Computed values

According to SevenNet-0 (machine-learned potential), the neutral point defect Zr_{Sb} (site 1 of 2) in Zr3Pd4Sb4 in I-42m (relative to the pure elements, supercell of 33 atoms) has a ΔEf of 2.50 eV.
According to DFT-LDA, the point defect Bi_{Ta} in TaPt2Se6 in P-3m1 (1/4 substitution) has a density of states within about 0.4 eV of the Fermi energy of 0.255 states/eV per atom.
According to r²SCAN, the (11-20) facet of Ge4S2SeTe in R3m (d_slab = 9.8 Å) has a calculated min. direct gap of 1.289 eV.
At the r²SCAN level, a neutral O vacancy (next to 2 Ca and 4 Sr) in Sr3CaO4 in Pm-3m (32-atom cell, from the pure elements) shows a ΔEf of 6.85 eV.
According to GGA-PBEsol, the point defect B_{N} (site 3 of 6) in Zr2TiNb3N6 in P3m1 (1/24 substitution) has a density of states within about 0.4 eV of the Fermi energy of 0.379 states/eV per atom.
At the GGA-PBEsol level, the (001) facet of Ag4TeO5 in I4/m (d_slab = 5.9 Å) shows a surface energy σ of 0.75 J/m2.
At the GGA-PBEsol level, a 2D sheet of Bi2S2Se shows an IP of 6.38 eV.
At the HISS level, the (100) facet of CaTiN2 in Pmmn (d_slab = 5.4 Å) shows a calculated energy gap of 2.86 eV.
At the MACE-MPA-0 (machine-learned potential) level, Ir3Co4 in Imm2 (remark: not the ground state) shows a V/N of 12.7 Å^3/atom.
According to GGA-PBEsol, the (001) facet of Hf2TaGe6 in C222 (d_slab = 6.9 Å) (remark: doubtful) has a density of states within about 0.2 eV of the Fermi energy of 0.659 states/eV per atom.
According to r²SCAN, the (001) facet of Ba3Sr in Cmcm (d_slab = 10.3 Å) has a surface energy σ of 0.34 J/m2.
At the r2SCAN+D3(BJ) level, S substituting for Br (site 3 of 3) in Sc2H2ClBr3 in P3m1 (1 in 12) (remark: doubtful: the moment doesn't fit the electron count, so bands are partly filled on this k-mesh) shows a calculated largest Eg near the Fermi energy of 2.764 eV and a calculated E_LUMO − E_HOMO of 0.000 eV.
According to PET-OMat-S (machine-learned potential), MgLi2SiS4 in I-42m has a V/N of 20.3 Å^3/atom.
At the DFT-LDA level, Ni3Cu in Imm2 (remark: doubtful: it includes the strain energy of another functional's geometry) shows an E_f of 0.05 eV atom⁻¹.
According to GGA-PBEsol, Ir3NiSi2 in Pmc2_1 has a density of states within about 0.4 eV of the Fermi energy of 0.575 states/eV per atom.
According to HSE, Cs2CaI4 in I4/mmm has a V/N of 52.5 Å^3/atom.
At the r²SCAN level, the point defect Lu_{La} (15-fold site) in La3Cu in Pnma (1/24 substitution) shows a ΔE_sub of 0.05 eV.
According to rVV10, a 2D sheet of Bi2STeI2 in Pm (1L) has a me* of 0.24 m₀.
At the GGA-PBEsol level, Fe2Co7Al3 in Immm shows a Poisson's ratio νH in the Hill approximation of 0.287, an isotropic aggregate VP of 6.728 km s⁻¹, a vt (polycrystal) of 3.678 km s⁻¹ and a ΘD (elastic) of 548.0 K.
At the HSE level, the point defect Sn_{Al} in nickel aluminum oxide (NiAl2O4) in Fd-3m (1/16 substitution) shows a density of states within about 0.4 eV of the Fermi energy of 0.128 states/eV per atom, a spin polarization near the Fermi level of -99.98 %, a net spin magnetisation per cell of 15 μ_B and a largest atomic spin magnetic moment of 1.688 μ_B.
At the r²SCAN level, In4GaAs4Sb in Cm shows a V/N of 28.5 Å^3/atom.
At the GGA-PBEsol level, the point defect Re_{Ti} in C15 TiCo2 (25% Re doping) shows an a of 6.541 angstrom, a ⟨d⟩ from the doped site to its 16 NNs of 2.726 angstrom and a ΔV/V (per-atom volumes) of -0.553 %.
According to MACE-MPA-0 (machine-learned potential), Mn6BSi2 in P-62m has a bulk modulus of 141 GPa.
According to r2SCAN+SOC, the neutral point defect v_{Pd} in CaPd2Ag4 in I4/mmm (relative to the pure elements, supercell of 28 atoms) (remark: doubtful: it includes the strain energy of another functional's geometry) has a ΔEf of 1.52 eV.
According to HSE, the (010) surface of MnCoB2 in Pmc21 (11.9 Å film) (remark: doubtful: the cells may be in different spin or electronic states, so their differences needn't come from the stated change) has a density of states within about 0.2 eV of the Fermi energy of 0.123 states/eV per atom and a spin polarization near the Fermi level of 65.46 %.
At the GGA-PBEsol level, PdNi7 in R-3m shows a V/N of 11.0 Å^3/atom.
According to r2SCAN+D4, the neutral point defect v_{I} (next to 1 Cl and 1 I) in iodine chloride (ICl) in Cm (32-atom host supercell, I-rich regime) (remark: doubtful: it includes the strain energy of another functional's geometry) has a ΔEf of 1.08 eV.
According to GGA-PBEsol, the neutral point defect v_{Co} in IrCoCuSi in F-43m (simulation box of 32 atoms) has a density of states within about 0.4 eV of the Fermi energy of 0.632 states/eV per atom, a spin polarization near the Fermi level of -9.51 %, a net spin magnetisation per cell of 0.986 μ_B and a largest atomic spin magnetic moment of 0.747 μ_B.
At the r²SCAN level, the point defect C_{As} (site 3 of 6) in In2GaAs3 in Pm (1/12 substitution) shows an a of 7.157 angstrom, a unit-cell parameter b of 4.143 angstrom, a c lattice constant of 10.24 angstrom, a ⟨d⟩ from the doped site to its 4 NNs of 2.186 angstrom and a ΔV/V (per-atom volumes) of -4.420 %.
At the SevenNet-l3i5 (machine-learned potential) level, Pd4AgHg2 in Immm shows an E_f of -0.15 eV atom⁻¹.
At the SCAN level, the neutral point defect v_{N} (next to 3 Nb and 3 Ti) in TiNbWN3 in P3m1 (simulation box of 24 atoms) shows a density of states within about 0.4 eV of the Fermi energy of 0.366 states/eV per atom.
According to r²SCAN, HgZnS2 in I-42d has a shear modulus (VRH average) of 23.74 GPa, a polycrystalline Young's modulus (Hill) of 63.83 GPa, a c11 of 88.49 GPa, a c12 of 59.85 GPa, a c13 of 58.69 GPa and a c33 of 83.15 GPa.